Computed values

Formula & Case & Method & Remark & Result \\
\hline
amorphous In-Zn oxide (In:Zn = 1:1) & In atom (bonded to 6 O; 3.18 Å from the defect) at interstitial H (charge -1; as H on metal; nearest metals In at 1.8 Å, Zn at 2.3 Å, Zn at 2.6 Å, Zn at 2.7 Å and In at 3.2 Å) & r2SCAN meta-GGA & not checked against measurements; a learned potential made the glass; usually not the lowest form at this charge; without the cell's charged background, about 0.2 eV higher per unit of positive charge; with the core hole its sign may differ & initial-state In 1s binding-energy shift (relative to its element's mean in the defect-free film) -0.42 eV; initial-state In 1s binding-energy shift (relative to the same atom without the defect) 0.21 eV \\
Hf$_2$Si$_2$O$_5$N$_2$ glass & reaction Hf-O + H2O → Hf-OH + H-O of one molecule with one Hf-O bond, for cleavage of one typical 2.11 Å bond between the attacked Hf center with 4 O and 2 N ligands and a leaving O shared by 1 Si and 2 Hf at 97 and 100 degrees to that bond & PBE0-D3(BJ) on r2SCAN+rVV10 geometries & a learned potential made the glass & calculated gap of the cell at Γ (before the molecule comes) 4.96 eV; calculated gap of the cell at Γ (with the molecule beside it, before it reacts) 5.16 eV \\
hydroxylated m-ZrO$_2$($\bar{1}$11) surface (4.5 bridging OH/nm²) & reaction O-H* + HfCpCl3 → O-HfCl3* + CpH (HfCpCl3 = trichloro(cyclopentadienyl)hafnium), at a gas pressure of 10 Pa, in a 1.33 nm² simulation cell & transition-state theory on HSE06-D3(BJ)//r2SCAN+rVV10 & r2SCAN+rVV10 missed its lab check on sticking probabilities; a higher saddle may lie on the way & log10 of the reverse rate constant in s⁻¹ (250 °C) 9.3; log10 of the reaction probability per collision (250 °C) 0.0 \\
a-SiO$_2$ with a surface OH coverage of 4.1 per nm² & GaCl3 adsorbed, simulation cell cross-section 1.45 nm² & optB88-vdW//r2SCAN+rVV10 & not checked against measurements; one patch of a glass that a learned potential made; the slab has a lower form & molecular adsorption energy (negative if bound) -1.25 eV \\
HfCp2Me2 adsorbed on β-Si3N4(0001) with 6.0 NH2 and 6.0 NH per nm² & non-dissociative adsorption, θ = 0.67 nm⁻² & rev-vdW-DF2//r2SCAN+rVV10 & not checked against measurements & adsorption energy (negative if bound) -0.58 eV \\
gas-phase reaction AgCl(CNMe) → AgCl + CNMe & CNMe: methyl isocyanide & r2SCAN-D4//PBE0-D3(BJ) & not checked against measurements & bond dissociation enthalpy at 298 K 180.2 kJ/mol \\
step in which adsorbed CH$_2$CHCH and adsorbed O react to give adsorbed CH$_2$CHC and adsorbed OH on Ru(0001) & - & harmonic transition-state theory on r2SCAN+rVV10//rev-vdW-DF2 & the same calculation in rev-vdW-DF2 missed its lab check on barriers & log10 of the forward rate constant in s⁻¹ (200 °C, per site at unit coverages) -2.1; log10 of the forward rate constant in s⁻¹ (300 °C, per site at unit coverages) 0.6; log10 of the forward rate constant in s⁻¹ (400 °C, per site at unit coverages) 2.5; log10 of the backward rate constant in s⁻¹ (300 °C, per site at unit coverages) 3.9 \\
a-InGaZnO$_4$ (cooling rate 3 K/ps) & In atom (bonded to 6 O at 2.09 to 2.52 Å), no defects, quench #4 & r2SCAN with semicore states & such values missed their lab check, which had only other elements; a learned potential made the glass & quadrupole coupling C_Q of ¹¹⁵In -279 MHz \\
H-terminated Ge(100)-(2×1), one H per surface dimer atom & butanethiol adsorbed, at a gas pressure of 10 Pa, in a 1.28 nm² simulation cell & transition-state theory on ωB97M-V//r2SCAN+rVV10 & not checked against measurements & log10 of the equilibrium fractional coverage by the intact molecule, ignoring reactions (250 °C) -8.5 \\
amorphous Ga-Zn oxide (Ga:Zn = 1:5) & Zn atom (bonded to 4 O; 2.67 Å from the defect) at interstitial H (charge +1; as a hydroxyl; nearest metals Zn at 2.4 Å, Zn at 2.6 Å, Zn at 2.6 Å, Zn at 2.6 Å and Zn at 2.7 Å) & r2SCAN meta-GGA & such values missed their lab check; a learned potential made the glass & quadrupole coupling C_Q of ⁶⁷Zn -28.1 MHz; field-gradient asymmetry η 0.52 \\
a-In–Ga–Zn–O with cation ratio In:Ga:Zn = 2:3:1 & In atom (bonded to 6 O; 3.47 Å from the defect) at an O vacancy holding one H (charge +1; as H on metal; the missing O was bonded to 2 In, 1 Ga and 1 Zn; nearest metals Ga at 1.8 Å, In at 2.1 Å, Zn at 2.5 Å, In at 2.5 Å and In at 3.6 Å) & LAK on r2SCAN geometries & such values missed their lab check, which had only other elements; a learned potential made the glass & quadrupole coupling C_Q of ¹¹⁵In 90 MHz \\
protolysis reaction Rh(CH2CHCH2)3(g) + (CH3)2NNH2(g) → Rh(CH3N(CH3)NH)(CH2CHCH2)2(g) + CH3CHCH2(g) & - & transition-state theory with Eckart tunneling on PW6B95-D3(BJ)//ωB97X-D3(BJ) & the same calculation in ωB97M-V missed its lab check on rates & log10 of the rate constant in cm³ molecule⁻¹ s⁻¹ (100 °C, high-pressure limit) -26.5; log10 of the rate constant in cm³ molecule⁻¹ s⁻¹ (200 °C, high-pressure limit) -24.4; log10 of the rate constant in cm³ molecule⁻¹ s⁻¹ (300 °C, high-pressure limit) -23.1; log10 of the rate constant in cm³ molecule⁻¹ s⁻¹ (400 °C, high-pressure limit) -22.1 \\